DFT results

compound	space group	theory	enthalpy of formation [eV per atom]
tetragonal As2CoCuMn2	I-42d	r2SCAN	-0.22
monoclinic CdCl2O5V2	P2_1/m	r2SCAN+rVV10	-2.14